{"compound": "Co6Ru", "space_group": "C2/m", "method": "r2SCAN meta-GGA", "mean distance from the Ru site to its 12 nearest neighbours [Å]": 2.563}
{"compound": "RuAg3Cu4", "space_group": "P2/m", "method": "GGA-PBEsol", "mean distance from the Ru site to its 12 nearest neighbours [Å]": 2.727}
{"compound": "Ru2Pt2Ni5", "space_group": "C2/m", "method": "GGA-PBEsol", "mean distance from the Ru site to its 12 nearest neighbours [Å]": 2.576}
{"compound": "Li3MgRu4Zn4", "space_group": "Cm", "method": "r2SCAN meta-GGA", "mean distance from the Ru site to its 12 nearest neighbours [Å]": 2.717}